| Compound | Space group | System | Theory | Remark | Result |
|---|---|---|---|---|---|
| scission of surface-bound CHCHC into surface-bound CHC and CH on Ni(111) | - | - | harmonic transition-state theory on rev-vdW-DF2 | this method missed its lab check on barriers | log10 of the forward rate constant in s⁻¹ at 200 °C 3.9; log10 of the forward rate constant in s⁻¹ at 300 °C 5.5; log10 of the forward rate constant in s⁻¹ at 400 °C 6.7; log10(k_rev/s⁻¹) at 300 °C, per site at unit coverages 4.2 |
| substitutional ruthenium on an copper site in a-Cu50Zr50 | - | unweighted average over sites | r²SCAN | not checked against measurements; a learned potential made the glass | ΔE_sub, reference: bulk Ru, bulk Cu -0.65 eV |
| isolated neutral Ge–Nb diatomic system | - | lowest state found, E_int/Vnn, with Vnn the nuclear repulsion energy | scalar-relativistic r²SCAN | not checked against measurements | screening function at an interatomic distance of 0.3 Å 0.132; screening function at an interatomic distance of 0.35 Å 0.104; screening function at an interatomic distance of 0.4 Å 0.0823; screening function at an interatomic distance of 0.45 Å 0.0664; screening function at an interatomic distance of 0.5 Å 0.0546; screening function at an interatomic distance of 0.6 Å 0.0349 |
| α-cristobalite SiO2(101) with 4.9 single Si-OH groups per nm² | - | reaction O-SiH(NMe2)2* + H → O-Si(NMe2)2* + H2 (hydrogen abstraction by a radical; following O-H* + SiH(NMe2)3 → O-SiH(NMe2)2* + HNMe2; the grafted Si is bonded to one O of the surface), 1.63 nm² surface cell | RPBE//r²SCAN+rVV10 | not checked against measurements | ΔE‡ (from the adsorbed state) -0.03 eV; transition-state energy relative to the separated reactants 0.05 eV; reverse reaction barrier relative to the adsorbed product state 0.68 eV; overall activation energy, largest rise from any state to a later one, with desorption included 0.08 eV |
| the reaction HCO* → CH* + O* on N/Ti-terminated TiN(100) | - | - | RPBE//rev-vdW-DF2 | - | activation energy from the adsorbed reactant 0.73 eV |
| Cu2O(100) with 5.6×10¹⁴ cm⁻² bridging OH (copper native oxide model) | - | reaction O-H* + MoO2Br2 → O-MoOBr2(OH)*, 1.43 nm² supercell | optB88-vdW//r²SCAN+rVV10 | not checked against measurements | ΔEr for forming the adsorbed products from the non-interacting reactants, with the surface annealed -1.38 eV |
| isolated neutral Zr–Cd diatomic system | - | lowest state found, a positive value means Cd is the positive end of the dipole | scalar-relativistic r²SCAN | - | permanent dipole moment (PDM) at R = 2.2 Å -1.15 D; permanent dipole moment (PDM) at R = 2.4 Å -0.81 D; permanent dipole moment (PDM) at R = 2.6 Å -0.66 D; permanent dipole moment (PDM) at R = 2.8 Å -0.60 D |
| gas-phase reaction Sn(NEtMe)4 + NH3 → Sn(NH2)(NEtMe)3 + HNEtMe | - | - | r²SCAN-D4//PBE0-D3(BJ) | not checked against measurements; the barrier from the reactants' complex may be much higher | HTS − ΣH(separated reactants) at 298 K, one step 19.4 kJ/mol |
| AlN(10-10) with Al-NH2 and N-H surface groups, one on each top Al and N atom | - | reaction N-H* + Sn(NMe2)4 → N-Sn(NMe2)3* + HNMe2 (first ligand exchange), 0.93 nm² surface cell | r²SCAN+rVV10 | this method missed its lab check on barriers; a higher saddle may lie on the way; a lower path may exist; crowded by its periodic images | ΔE‡ (from the adsorbed state) 0.78 eV; transition-state energy relative to the separated reactants -0.09 eV; reverse reaction barrier relative to the adsorbed product state 0.57 eV; overall activation energy, largest rise from any state to a later one, with desorption included 0.78 eV |
| unsupported w-ZnO(11-20) film (P6_3mc, 10 cation layers) | - | surface excess of 1 O per 29 Å² on each side, as peroxo species | r²SCAN+rVV10 | not checked against measurements | ⟨d_bond⟩ in cation layer 1 from the surface (both faces averaged) 1.933 Å; ⟨d_bond⟩ in cation layer 2 from the surface (both faces averaged) 1.961 Å; ⟨d_bond⟩ in cation layer 3 from the surface (both faces averaged) 1.965 Å; ⟨d_bond⟩ in cation layer 4 from the surface (both faces averaged) 1.969 Å; ⟨d_bond⟩ in cation layer 5 from the surface (both faces averaged) 1.968 Å |
| an adatom of Au on free-standing monolayer 1T-SnS2 | - | - | r²SCAN+rVV10 + SOC | depends on the cell's size; such values missed their lab check | acceptor ionization energy (0/−) 2.06 eV; acceptor level (0/−) below Ec -0.10 eV; (0/-1) charge transition level relative to the vacuum level -5.05 eV |
| reaction Hhfac* → hfac* + H* on Al-terminated θ-CuAl2(001) | - | Hhfac: hexafluoroacetylacetone (enol), hfac: hexafluoroacetylacetonate | harmonic transition-state theory on RPBE//rev-vdW-DF2 | - | log10 of the forward rate constant in s⁻¹ at 200 °C 7.5; log10 of the forward rate constant in s⁻¹ at 300 °C 8.5; log10 of the forward rate constant in s⁻¹ at 400 °C 9.3; log10 of the reaction probability per incident gas molecule at 300 °C 0.0 |
| aqueous conversion of [Cu(CO3)(H2O)2]⁻ (T-shaped, singlet, ligand bound by 1 O) to [Cu(HCO3)(OH)]⁻ (linear, singlet, ligand bound by 1 O, protonated at O) | - | balanced by liquid water; ligand, in any protonation state: carbonate | PBE0-D3(BJ)/SMD//B3LYP-D4 with no outer waters | not checked against measurements | standard ΔG at 25 °C -17.5 kJ/mol |
| InGaZnO4 (amorphous, low density, 4.75 g/cm³) | - | O atom (bonded to 1 Ga and 2 Zn; 2.85 Å from the defect) at an O vacancy holding one H (charge -1; as H on metal; the missing O was bonded to 1 In, 1 Ga and 1 Zn; nearest metals Zn at 1.6 Å, Ga at 2.0 Å, In at 2.5 Å, Ga at 3.2 Å and Zn at 3.7 Å) | LAK on r²SCAN geometries | such values missed their lab check; a learned potential made the glass; metals trap two of the electrons, and in HSE06 such forms are almost never as stable as charge +1 | ¹⁷O quadrupole coupling constant (C_Q) 3.89 MHz |
| gas-phase ion-pair formation e⁻ + Si(OH)2(OMe) → Si(OH)2⁺ + OCH3⁻ + e⁻ | - | - | ωB97M-V//ωB97X-D3(BJ) | not checked against measurements | 0 K thermochemical threshold energy 10.28 eV |
| cyclo[CCCH2CH2CCHCH2CH]* + O* → cyclo[CCCH2CH2CCCH2CH]* + OH* on Ir(111) | - | - | RPBE//rev-vdW-DF2 | - | E_act vs. separately adsorbed reactants 1.45 eV |
| the Σ5 (310)[001] symmetric tilt grain boundary in bcc Mo | - | pulled along its normal at 0 K with the lateral lattice held, 26-site bicrystal 3.2 Å across at its narrowest with boundaries 13 Å apart, 450 eV cutoff | PBEsol | not checked against measurements; usually a few % past an instability | peak normal stress σ_max in an ab initio tensile test 35.2 GPa |
| rhodium cluster (n = 5) on a bare RuO2(110) substrate | - | most stable structure located, not reacted with the substrate | RPBE | the same calculation in r2SCAN+rVV10 missed its lab check; the slab's magnetism may be an artefact | binding energy per atom relative to isolated adatoms (positive = bound) 1.24 eV; single-atom removal energy, referenced to an isolated adatom on the surface 2.03 eV; per-atom energy with the bulk metal as zero 1.22 eV; binding energy per atom relative to free atoms (positive = bound) 3.76 eV; energy required to break up into separate 3- and 2-atom clusters on the surface 2.92 eV |
| H_i near the a-Al2O3/a-In3GaZn2O8 interface | - | site in a-Al2O3 at 0.2 Å from interface no. 2, bound to 1 O in the +1 state and to 1 Ga in the -1 state, Fermi energy at the a-In3GaZn2O8 valence band edge, vs. H2 molecules | r²SCAN | one site in one model; not checked against measurements | formation energy, charge state +1 -1.99 eV; formation energy, charge state -1 2.94 eV |
| α-Al2O3 | R-3c, no. 167 | antimony replacing aluminum, ground-state configuration in each charge state | r²SCAN | not checked against measurements | relaxation volume in charge state -1 with the Fermi level at the valence band maximum 18.4 Å3; relaxation volume for q = -1, EF at the CBM 10.5 Å3 |
| unsupported 6-cation-layer (010) slab cleaved from ferroelectric o-ZrO2 (Pca21) | - | polar c axis, 1 × (3 O → 2 N) per 27 Å² cell on each surface | r²SCAN+rVV10 | the same calculation in HSE06 missed its lab check; the k-mesh can miss a band edge | ionisation potential from the bulk valence band maximum averaged over the two faces 6.02 eV |
| gaseous Sn(tBu)(NMe2)⁻ | - | doublet, anion of: (tert-butyl)(dimethylamido)tin | ωB97X-D3(BJ) | - | vibrational zero-point energy 5.445 eV |
| diamond (C) | - | substitutional titanium impurity, uncharged | PBEsol (partly with r²SCAN force constants) + T-matrix and Boltzmann transport | the same calculation in r2SCAN missed its lab check; rough, as it's largely extrapolated to long waves; from a small supercell, whose images affect the defect strongly | κL at 300 K with 1 × 10²¹ defects/cm³ 191 W/m·K |
| antiparallel HfS2 bilayer at the midpoint of the sliding path from AbC AcB to AbC BaC | - | site order: bottom to top, uppercase = anion | optB86b-vdW | not checked against measurements; sensitive to the choice of valence shells | stacking energy ΔE_stack relative to the AbC AcB registry 11.67 meV per unit cell; distance from the top atomic plane of the lower layer to the bottom atomic plane of the upper layer 3.112 Å |